N on Si's site near the interface of HfO2/SiO2 on Si0.75Ge0.25(001) strained to Si (Si0.75Ge0.25 side, 2.7 Å from interface 1, i.e. the upper (001) face of Si0.75Ge0.25 meeting SiO2) was studied in TASK (remark: one site in one model; shallow levels aren't counted), where its stable charge with the Fermi level at the VBM of Si0.75Ge0.25 equals 0.00 e and its stable charge with the Fermi level at the CBM of Si0.75Ge0.25 equals -1 e. Within HISS, a Si dangling bond (backed by two Si and one Ge, a model of the Pb1 centre) near the interface of SiO2 on Si0.75Ge0.25(001) strained to Si (1.0 Å into the Si0.75Ge0.25 from interface 1) (remark: one site in one model; shallow levels aren't counted) is found to have a stable charge with the Fermi level at the VBM of Si0.75Ge0.25 of 0.00 e and a stable charge with the Fermi level at the CBM of Si0.75Ge0.25 of -1 e. a Ge vacancy near the interface of pseudomorphic Si0.75Ge0.25 on Si(001) (4.9 Å into the Si0.75Ge0.25 from interface 1, at a site bonded to 1 Ge + 3 Si) was studied in HSE06 (remark: one site in one model; shallow levels aren't counted), where its stable charge with the Fermi level at the VBM of Si0.75Ge0.25 equals 0.00 e and its stable charge with the Fermi level at the CBM of Si0.75Ge0.25 equals -2 e.